Simulation summary

Compound & Symmetry & Method & Lowest zone-centre optic mode frequency (negative when imaginary) [1/cm] \\
\hline
magnesium sulfide & P6_3mc & SevenNet-l3i5+D3(BJ) (machine-learned potential) & 44.29 \\